wurtzite Al0.75Sc0.25N with Lu on 4.17% of the cation sites, stress-free, one quasi-random Al34Sc12Lu2N48 cell, lowest unconstrained path found for polarization reversal in 48 formula units by HSE06 on r2SCAN+rVV10 geometries (remark: not checked against measurements) => polarization reversal barrier 67.7 meV per formula unit
a free-standing (100) film of 6 cation layers cut from antipolar orthorhombic (Pbca) ZrO2, indexed on a 10.1 × 5.3 × 5.1 Å cell, at -3% biaxial strain, bare by HSE06 on r2SCAN+rVV10 geometries (remark: not checked against measurements; the k-mesh can miss a band edge) => electron affinity from the bulk CBM, averaged over both surfaces 3.21 eV
OH-terminated SiO<sub>2</sub>(101) (α-cristobalite, single silanols, 4.9 OH nm⁻²), etch step (*O)2(*S)SiF + CH3F(g) → (*O)2SiF2 + *S(CH3) (CH3F breaking the Si-S back bond; S in place of one of the site's O neighbours), 1.63 nm² cell by r2SCAN+rVV10 => highest occupied level of the slab relative to the vacuum level before reaction -7.27 eV, position of the slab's lowest empty level prior to reaction, with the vacuum level set to zero -1.59 eV
vacancy-compensated antipolar Pbca-Hf<sub>0.5</sub>Zr<sub>0.5</sub>O<sub>2</sub> (6.25 cation% Al, 6.25 cation% Sc, 3.12% of O sites vacant), stress-free, one quasi-random Hf14Zr14Al2Sc2O62 cell by r2SCAN+rVV10 => effective coordination of Sc atoms 6.0, d<sub>mean</sub>(Sc), bond length 2.142 Å, effective coordination of O atoms 3.3, d<sub>mean</sub>(O), bond length 2.112 Å
H-elimination step cyclo[CCH(O)CHCHCHCH]* → cyclo[CCH(O)CCHCHCH]* + H* on an Mo(111) slab by harmonic transition-state theory on rev-vdW-DF2 (remark: this method missed its lab check on barriers) => log10(k<sub>f</sub>/s⁻¹) at 200 °C 5.6, log10(k<sub>f</sub>/s⁻¹) at 300 °C 7.0, log10(k<sub>f</sub>/s⁻¹) at 400 °C 8.0, log10 of the reverse reaction rate per site in s⁻¹ at unit coverages and 300 °C 4.4
lanthanum–osmium neutral-atom pair in isolation, lowest electronic state found, relative to the separate atoms by scalar-relativistic LDA (remark: not checked against measurements; lacks spin-orbit coupling, which matters here) => interatomic potential at 1.8 Å -4.095 eV, interatomic potential at 2 Å -7.255 eV
the aqueous conversion of [CdF3(H2O)2]⁻ (distorted trigonal bipyramidal, singlet) to [CdF3(H2O)]⁻ (tetrahedral, singlet), balanced by liquid water by r2SCAN-D4/SMD//B3LYP-D4 with no outer waters (remark: not checked against measurements) => standard free energy change ΔG° at 25 °C 4.3 kJ mol⁻¹
Al(C<sub>2</sub>H<sub>5</sub>)<sub>2</sub>Cl adsorbed on Al-terminated γ-TiAl(110) by optB88-vdW//rev-vdW-DF2 (remark: the same calculation in rev-vdW-DF2 missed its lab check; some starts fell apart, so it may be short-lived) => E<sub>ads</sub> (negative if bound) -1.49 eV, formation energy ΔE<sub>f</sub> with respect to solid aluminum and gaseous CH<sub>4</sub>, HCl and H<sub>2</sub> 0.01 eV
gas-phase reaction BMe2F → BMe2 + F by a collision-limit estimate on CCSD(T)//PBE0-D3(BJ) (remark: not checked against measurements) => maximum possible log10 k∞ at 200 °C, k∞ in s⁻¹ -60.4, maximum possible log10 k∞ at 300 °C, k∞ in s⁻¹ -46.7, maximum possible log10 k∞ at 400 °C, k∞ in s⁻¹ -37.1
zinc-blende-type Al<sub>0.67</sub>Sc<sub>0.33</sub>N alloyed with Ga at a cation fraction of 8.33%, stress-free, one quasi-random Al28Sc16Ga4N48 cell by DFT (r2SCAN) => lattice parameter a 4.548 Å
polar orthorhombic (Pca21) ZrO2 with Sr on 3.12% of the cation sites and compensating vacancies on 1.56% of the O sites, (001) film at +3% biaxial strain, one quasi-random Zr31SrO63 cell, lowest unconstrained path found for polarization reversal in 32 formula units by HSE06 on r2SCAN+rVV10 geometries => theoretical band-gap energy (at the transition state) 5.03 eV
free-standing (10-11) film of 3 cation layers cut from hexagonal (P-3m1) La2O3, indexed on a 3.9 × 3.9 × 6.1 Å cell, bare by PBEsol on r2SCAN+rVV10 geometries (remark: not checked against measurements; the film left that phase as it relaxed, and what it became depends on the search) => surface excess energy per unit area relative to the parent crystal, averaged over both sides 1.087 J m-2, energy relative to the bulk hexagonal (P-3m1) phase 618.8 meV per cation, absolute vacuum-level difference between the two surfaces 0.73 eV
a-InGaZnO<sub>4</sub>, O atom (neighbours In at 2.07 Å (which has 5 O), Zn at 2.08 Å (4 O), In at 2.12 Å (5 O); 2.0 Å from the defect) at an O vacancy holding one H (charge -1; as H on metal; the missing O was bonded to 3 In and 1 Zn; nearest metals Zn at 1.5 Å, Zn at 1.7 Å, Zn at 1.8 Å, Zn at 2.4 Å and Zn at 3.2 Å) by HSE06 on r2SCAN geometries (remark: such values missed their lab check; a learned potential made the glass; metals trap two of the electrons, and in HSE06 such forms are almost never as stable as charge +1; includes a lasting rearrangement of the glass; the sign means little, as η is near 1) => oxygen-17 quadrupolar coupling C_Q -2.46 MHz, electric field gradient asymmetry parameter 0.92
clean (0001) surface of ruthenium, reaction Ru(dmbd)(CO)3 → Ru(dmbd)(CO)2* + CO* (Ru(dmbd)(CO)3 = tricarbonyl(2,3-dimethylbutadiene)ruthenium) at a full inhibitor layer of butanal (bound by butanal → C4H7O* + ½ H2; 3.8 per nm²), less one molecule per cell,, 1.57 nm² cell by r2SCAN+rVV10 (remark: not checked against measurements; the inhibitors move aside, over an unknown barrier) => reaction energy before product desorption, relative to the separated reactants -3.13 eV
aqueous-phase reaction between HF and SiH<sub>2</sub>(SiH<sub>3</sub>)<sub>2</sub> forming SiHF(SiH<sub>3</sub>)<sub>2</sub> and H<sub>2</sub>, undissociated molecules at 1 mol/L in pure water, no explicit solvent by ωB97M-V/SMD//B3LYP-D4 (remark: checked against only a few measurements; the continuum hydrates HF too weakly) => G(products) − G(reactants) at 25 °C -73.3 kJ mol⁻¹, ΔE<sub>elec</sub> of reaction -69.1 kJ mol⁻¹
periodic (110) heterostructure of rutile-structured TiO<sub>2</sub> and ZrO<sub>2</sub>, 3 and 1 cation planes in turn, stress-free, space group Pm, the ideal rutile cell's axes a ≤ b by DFT (PBEsol) (remark: not checked against measurements; the rutile cell can't hold a distortion that may lower it; functionals give different space groups; undoped rutile TiO2 comes out much too soft) => mean Ti polar displacement along the a axis 0.038 Å, avg. Ti polar shift ∥ b 0.038 Å, average polar displacement of Ti along c 0.023 Å
TiAlN<sub>2</sub> in I4<sub>1</sub>/amd, no. 141, bound F–vacancy pair, with the vacancy on the Al site,, F next to 1 Al and 2 Ti and 4 N, one Ti atom moved from its own site to a site of Al by RPBE on rescaled r2SCAN geometries (remark: not checked against measurements; the lone vacancy reconstructs, with one Ti atom moved from its own site to a site of Al) => binding energy E<sub>b</sub> between the vacancy and the F interstitial (zero-point vibrations omitted, positive if binding is favourable) 0.98 eV, energy released when the vacancy captures an interstitial F atom (positive if exothermic, with r²SCAN zero-point correction) 0.97 eV
Ru interstitial in a-Cu<sub>50</sub>Zr<sub>50</sub>, relaxed from the largest voids, mean over sites by DFT (r2SCAN) (remark: this method missed its lab check; a learned potential made the glass; some hops end in hardly any well; single hops understate the barrier to diffusion) => minimum migration energy for one hop 0.63 eV
adsorbed CH<sub>3</sub>CCH on the Mo–Si-terminated t-MoSi<sub>2</sub>(110) surface (t = tetragonal) by rev-vdW-DF2 (remark: this method missed its lab check on binding energies) => harmonic-oscillator adsorption free energy at 10 Pa, 200 °C -1.59 eV, harmonic-oscillator adsorption free energy at 10 Pa, 300 °C -1.31 eV, harmonic-oscillator adsorption free energy at 10 Pa, 400 °C -1.04 eV
amorphous Si3N4 with 4.3 NH2 and 4.3 NH per nm², etch step (*N)3Si(NH2) + HF(g) + NH3(g) → (*N)2SiF(NH2) + *NH + NH3(g) (HF breaking the Si-N back bond, with NH3 as the proton's relay), at the Si that starts bonded to N at 1.72, N at 1.75, N at 1.77 and N at 1.77 Å, whose 1.77 Å bond breaks, 1.16 nm² cell by r2SCAN+rVV10 (remark: not checked against measurements; its edge-sharing tetrahedra may be unusually reactive; one patch of a glass that a learned potential made; one site of one small amorphous model; the surface is metastable, as it has a lower form) => energy of the separated products relative to the separated reactants -1.23 eV, ΔE<sub>rxn</sub> from isolated reactants to adsorbed products (before desorption) -1.60 eV, E<sub>des</sub> of the gaseous product 0.38 eV
CH<sub>3</sub>N(CH)CH<sub>2</sub>CN(CH<sub>3</sub>)CH<sub>3</sub> on the (111) surface of nickel by r2SCAN+rVV10//rev-vdW-DF2 (remark: the same calculation in rev-vdW-DF2 missed its lab check) => reaction energy to form it from the gases CH<sub>4</sub>, NH<sub>3</sub> and H<sub>2</sub> 6.47 eV
amorphous Al<sub>2</sub>O<sub>3</sub> with 7.2 OH per 100 Å² of surface, reaction [CH3S]* + MoO2Cl2 → Cl* + [CH3S]MoO2Cl at a full inhibitor layer of methanethiol (bound by MeSH + OH* → CH3S* + H2O; 4.5 per nm²), 1.11 nm² cell by rev-vdW-DF2//r2SCAN+rVV10 (remark: not checked against measurements; one patch of a glass that a learned potential made; the slab has a lower form) => reaction energy before product desorption, relative to the separated reactants -0.92 eV, energy of the separated products relative to the separated reactants -0.31 eV
short-circuited TaN(111)/Al<sub>0.75</sub>Sc<sub>0.25</sub>N(0001)/TaN(111) capacitor with a wurtzite film and Ta-terminated electrodes, 8 cation planes thick, ordered alloy with zigzag chains of the rarer cation, rock-salt TaN strained to fit the film, abrupt single-domain model, planes counted from the interface that the polarization points away from by r2SCAN+rVV10 (remark: not checked against measurements; an electrode reconstructed) => out-of-plane polar cation–anion displacement in cation layer 7 0.55 Å, out-of-plane polar cation–anion displacement in cation layer 8 0.58 Å
NiAs-type nickel antimonide by RPBE => lattice parameter a 4.0095 Å, lattice parameter c 5.2047 Å; vs experiment: a = 3.91, c = 5.13 Å (NiAs type, composition may deviate from nominal)
PtAl in P213, free-standing 0.42 nm diameter [111] nanowire, 8 atoms per repeat, as Al4Pt4, 300 K, current along the wire by RPBE on rescaled r2SCAN geometries (remark: not checked against measurements; partly reconstructed from the ideal cut; gapped, so only thermal carriers conduct and the value is very unsure) => G<sub>ball</sub> 0.0007 G₀, area-normalized ballistic conductance 0.0004 ×10¹⁵ S/m², ballistic conductance per unit area normalised by its bulk value 0.0017, relative conductivity σ/σ<sub>bulk</sub> (constant-τ approximation, same τ for both) 0.0005
layered hexagonal (held flat) AlN with La on 8.33% of the cation sites, clamped to the wurtzite phase's (0001) plane at -2% biaxial strain, one quasi-random Al44La4N48 cell by r2SCAN+rVV10 => effective coordination of Al atoms 3.4, d<sub>mean</sub>(Al), bond length 1.817 Å, effective coordination of La atoms 3.2, d<sub>mean</sub>(La), bond length 2.239 Å, effective coordination of N atoms 3.2, d<sub>mean</sub>(N), bond length 1.817 Å
hydroxylated monoclinic HfO2(-111), with 2.3 terminal OH and 2.3 bridging OH per nm², surface O atom (bonded to 2 Hf, and to C of the adsorbate; 0.8 Å below the adsorbate-free surface's top heavy atom) beside intact adsorbed CF3COOH, coverage 0.76 per nm² by PBEsol ΔSCF on r2SCAN+rVV10 geometries (remark: its lab check passed, but had no case like this; at best metastable, as a reacted form is lower; a bond of the surface opens) => BE(O 1s) relative to E<sub>vac</sub> of the surface prior to adsorption (single-line experimental calibration) 536.85 eV, O 1s binding energy shift relative to the substrate peak 1.51 eV
short-circuited capacitor of tetragonal P4mm KNbO<sub>3</sub>(001) with Ru-terminated RuAl(001) electrodes, 17 cation planes thick, ending in NbO2, CsCl-type RuAl strained to fit the film, abrupt single-domain model by TASK on r2SCAN+rVV10 geometries (remark: not checked against measurements; the electrode is strained by up to 5.8%; sensitive to the k-mesh; carriers spilled into the film in r2SCAN+rVV10, so barriers and fields reflect a pinned band edge, not the interface) => out-of-plane electric field in the film (negative when opposite to the polarization) -3.2 MV/cm
amorphous Ga-Zn oxide (Ga:Zn = 2:1), Ga atom (bonded to 4 O; 3.64 Å from the defect) at an O vacancy (charge 0; the missing O was bonded to 2 Ga and 2 Zn; nearest metals Ga at 1.4 Å, Ga at 1.6 Å, Zn at 2.1 Å, Zn at 2.6 Å and Ga at 3.4 Å) by HSE06 on r2SCAN geometries (remark: such values missed their lab check; a learned potential made the glass) => ⁷¹Ga QCC (C_Q) 18.1 MHz
In-Ga-O in the amorphous phase (In:Ga at. ratio 1:2), In atom (neighbours O at 2.19, 2.21, 2.23, 2.28 and 2.30 Å; H at 1.87 Å; nearest metal Ga at 3.14 Å; 1.87 Å from the defect) at interstitial H (charge -1; as H on metal; nearest metals In at 1.9 Å, In at 1.9 Å, Ga at 2.7 Å, Ga at 2.8 Å and Ga at 3.3 Å) by DFT (r2SCAN) (remark: not checked against measurements; a learned potential made the glass; usually not the lowest form at this charge; without the cell's charged background, about 0.2 eV higher per unit of positive charge; with the core hole its sign may differ) => initial-state ΔBE(In 1s) vs. the In mean in the defect-free film 0.47 eV, In 1s BE shift (initial state only, same atom, defective minus pristine) 0.21 eV
(111)-oriented CoSi<sub>2</sub> with a bare surface ending in the atomic planes Si, Co, Si, surface Si atom (bonded to 3 Co and 3 Si, and to O of the adsorbate; 0.1 Å below the adsorbate-free surface's top heavy atom) beside intact adsorbed iPrOH, coverage 0.91 per nm² by r2SCAN on r2SCAN+rVV10 geometries => ground-state QTAIM charge of Si 0.89 e, final-state Bader charge of Si, including the core-hole charge 0.06 e
B20 CoSi(001) / 4 atomic planes of hcp Ru(0001) / B20 CoSi(001) junction, listed from the bottom up, matched at 5:15:5 surface cells, strained by up to 1.7%, each crystal's close-packed rows turned from the last one's by 3° then 3° by r2SCAN + Landauer transport (remark: this method missed its lab check on sharp joins of pure metals; an idealized interface; sensitive to the cell, as the crystal has few channels) => RA_↑ 95.5 fΩ m², RA_↓ 112 fΩ m²